DFT results

With transition-state theory on r2SCAN+rVV10, we obtain for the reaction O-H* + Fe(iPr-amd)2 → O-Fe(iPr-amd)* + HiPr-amd (first ligand exchange; iPr-amd = N,N'-diisopropylacetamidinato) on monoclinic HfO₂(1̄11) ALD starting surface with 2.3 terminal hydroxyls and 2.3 bridging hydroxyls (OH) per nm² (1.31 nm² cell) (remark: this method missed its lab check on barriers; crowded by its periodic images; the products lie above the transition state) a log10 of the rate constant of crossing the barrier in s⁻¹ (from the adsorbed state, 100 °C) of 7.3, a log10 of the rate constant of crossing the barrier in s⁻¹ (from the adsorbed state, 200 °C) of 8.5, a log10 of the rate constant of crossing the barrier in s⁻¹ (from the adsorbed state, 300 °C) of 9.3 and a log10 of the rate constant of crossing the barrier in s⁻¹ (from the adsorbed state, 400 °C) of 9.9.
With transition-state theory on ωB97M-V//r2SCAN+rVV10, we obtain for the ligand transfer F* + AlH(CH3)2 → H* + AlF(CH3)2, which hands H to a top La atom (originally bonded to 9 F) on LaF₃ (0001) surface (1.33 nm² cell) (remark: r2SCAN+rVV10 missed its lab check on barriers; a higher saddle may lie on the way; a lower path may exist; other bonds change too; the barrier may be largely the molecule's release from another site; the products lie above the transition state; the saddle may be that of another motion) a log10 of the rate constant of crossing the barrier in s⁻¹ (from the adsorbed state, 150 °C) of 0.4, a log10 of the rate constant of crossing the barrier in s⁻¹ (from the adsorbed state, 250 °C) of 2.5 and a log10 of the rate constant of crossing the barrier in s⁻¹ (from the adsorbed state, 350 °C) of 3.9.
Calculations on the reaction O-H* + O-GeI3* → (O)2GeI2* + HI (later ligand exchange; following O-H* + GeI4 → O-GeI3* + HI; the grafted Ge is bonded to one O of the surface) on non-crystalline SiO₂ with 4.1 surface OH per nm² (1.45 nm² cell) with transition-state theory on HSE06-D3(BJ)//r2SCAN+rVV10 (remark: r2SCAN+rVV10 missed its lab check on barriers; one patch of a glass that a learned potential made) yield a log10 of the rate constant of crossing the barrier in s⁻¹ (100 °C) of -8.6, a log10 of the rate constant of crossing the barrier in s⁻¹ (200 °C) of -4.2, a log10 of the rate constant of crossing the barrier in s⁻¹ (300 °C) of -1.4 and a log10 of the rate constant of crossing the barrier in s⁻¹ (400 °C) of 0.5.
Calculations on the reaction N-H* + Mn(iPr-amd)2 → N-Mn(iPr-amd)* + HiPr-amd (first ligand exchange; iPr-amd = N,N'-diisopropylacetamidinato) on β-Si₃N₄(0001) with 6.0 surface NH₂ and 6.0 surface NH species per square nanometre (1.50 nm² cell) with transition-state theory on rev-vdW-DF2//r2SCAN+rVV10 (remark: r2SCAN+rVV10 missed its lab check on barriers; a higher saddle may lie on the way; the products lie above the transition state) yield a log10 of the rate constant of crossing the barrier in s⁻¹ (from the adsorbed state, 100 °C) of 7.9, a log10 of the rate constant of crossing the barrier in s⁻¹ (from the adsorbed state, 200 °C) of 8.9, a log10 of the rate constant of crossing the barrier in s⁻¹ (from the adsorbed state, 300 °C) of 9.6 and a log10 of the rate constant of crossing the barrier in s⁻¹ (from the adsorbed state, 400 °C) of 10.1.
Calculations on the etch step *NiBr + *Br → NiBr2(g) (the Ni is an adatom, and takes Br from the terrace) on Ni(111) with a terrace Br coverage of 4.8 nm⁻² (0.83 nm² cell) with transition-state theory on r2SCAN+rVV10 (remark: not checked against measurements; another form of the site takes a further ligand with no barrier; the products lie above the transition state) yield a log10 of the rate constant of crossing the barrier in s⁻¹ (25 °C) of 11.2, a log10 of the rate constant of crossing the barrier in s⁻¹ (250 °C) of 11.9 and a log10 of the rate constant of crossing the barrier in s⁻¹ (600 °C) of 12.3.
With transition-state theory on r2SCAN+rVV10, we obtain for the reaction Ga(C2H5)2* → GaC2H5* + H* + C2H4(g) (β-hydride elimination; the group's β H atom goes to a surface As atom that is two bonds from its site) at a threefold atom at the trench's edge and the dimer atom that it bears (Ga-H and As-Ga(C2H5)2) on β2(2×4) reconstruction of otherwise bare GaAs(001) (2.55 nm² cell) (remark: not checked against measurements) a log10 of the rate constant of crossing the barrier in s⁻¹ (from the start of the path, 400 °C) of -3.1, a log10 of the rate constant of crossing the barrier in s⁻¹ (from the start of the path, 550 °C) of -0.1 and a log10 of the rate constant of crossing the barrier in s⁻¹ (from the start of the path, 700 °C) of 1.9.
Calculations on the reaction S-H* + AlMe3 → S-AlMe2* + CH4 (first ligand exchange) on Ge(100)-(2×1), with one SH and one H on each dimer, and every SH on the same side of the row (1.28 nm² cell) with transition-state theory on rev-vdW-DF2//r2SCAN+rVV10 (remark: r2SCAN+rVV10 missed its lab check on barriers) yield a log10 of the rate constant of crossing the barrier in s⁻¹ (from the adsorbed state, 300 °C) of 8.5 and a log10 of the rate constant of crossing the barrier in s⁻¹ (from the adsorbed state, 400 °C) of 9.1.
With transition-state theory on HSE06-D3(BJ)//r2SCAN+rVV10, we obtain for the reaction O-H* + Ti(NMe2)4 → O-Ti(NMe2)3* + HNMe2 (first ligand exchange) on bixbyite-structure In₂O₃(111) surface hydroxylated with 3.4 bridge-bonded OH per nm² (1.78 nm² cell) (remark: r2SCAN+rVV10 missed its lab check on barriers; a barrierless path may exist; a lower path may exist; other bonds change too) a log10 of the rate constant of crossing the barrier in s⁻¹ (from the adsorbed state, 100 °C) of 9.3, a log10 of the rate constant of crossing the barrier in s⁻¹ (from the adsorbed state, 200 °C) of 10.0, a log10 of the rate constant of crossing the barrier in s⁻¹ (from the adsorbed state, 300 °C) of 10.5 and a log10 of the rate constant of crossing the barrier in s⁻¹ (from the adsorbed state, 400 °C) of 10.9.
With transition-state theory on r2SCAN+rVV10, we obtain for the reaction O-H* + O-SnBr3* → (O)2SnBr2* + HBr (later ligand exchange; following O-H* + SnBr4 → O-SnBr3* + HBr; the grafted Sn is bonded to one O and one OH of the surface) on rutile SnO₂(110), hydroxylated with 4.7 terminal OH/nm² and 4.7 bridging OH/nm² (1.29 nm² cell) (remark: this method missed its lab check on barriers; sensitive to the slab's thickness; the products lie above the transition state) a log10 of the rate constant of crossing the barrier in s⁻¹ (100 °C) of -0.6, a log10 of the rate constant of crossing the barrier in s⁻¹ (200 °C) of 2.4, a log10 of the rate constant of crossing the barrier in s⁻¹ (300 °C) of 4.4 and a log10 of the rate constant of crossing the barrier in s⁻¹ (400 °C) of 5.8.
With transition-state theory on rev-vdW-DF2//r2SCAN+rVV10, we obtain for the reaction SiH4(g) → SiH3* + H* (dissociative adsorption) at the two atoms of one dimer (bare Ge and bare Ge) on clean Si(001)-2×1, with its top three layers of Ge (2.36 nm² cell) (remark: r2SCAN+rVV10 missed its lab check on barriers) a log10 of the rate constant of crossing the barrier in s⁻¹ (from the adsorbed state, 800 °C) of 8.4.
Calculations on the reaction SiH3* + H* → SiH4(g) (recombinative desorption) at two neighbouring top atoms (In-SiH3 and In-H) on otherwise H-terminated InN(0001) (H on three top atoms in four, 1.30 nm² cell) with transition-state theory on rev-vdW-DF2//r2SCAN+rVV10 (remark: r2SCAN+rVV10 missed its lab check on barriers; its electronic state is in doubt) yield a log10 of the rate constant of crossing the barrier in s⁻¹ (400 °C) of 4.7, a log10 of the rate constant of crossing the barrier in s⁻¹ (550 °C) of 6.1 and a log10 of the rate constant of crossing the barrier in s⁻¹ (700 °C) of 7.1.
With transition-state theory on ωB97M-V//r2SCAN+rVV10, we obtain for the reaction Ga(C2H5)3(g) + H* → Ga(C2H5)2* + C2H6(g) (exchange with a surface group; the molecule's C atom bonds to the surface group's H atom, and the rest of the molecule stays on the surface) at a surface P atom on H-covered GaP(001)-2×2 (one H on each dimer, 1.18 nm² cell) (remark: not checked against measurements) a log10 of the rate constant of crossing the barrier in s⁻¹ (from the adsorbed state, 400 °C) of 4.4, a log10 of the rate constant of crossing the barrier in s⁻¹ (from the adsorbed state, 550 °C) of 5.9 and a log10 of the rate constant of crossing the barrier in s⁻¹ (from the adsorbed state, 700 °C) of 6.9.